First-principles data

## α-cristobalite SiO2(101) with 4.9 single silanols per nm², etch step (*NH)(*O)2SiF + HCl(g) → (*NH)(*O)SiClF + *OH (HCl breaking the Si-O back bond; NH in place of one of the site's O neighbours), 1.63 nm² cell
HSE06-D3(BJ)//r2SCAN+rVV10 with a ωB97M-V cluster correction results
remark: r2SCAN+rVV10 missed its lab check on barriers
reaction barrier measured from the adsorbed initial state: 1.55 eV
ΔE‡ measured from the separated reactants: 1.20 eV
reverse barrier height: 0.36 eV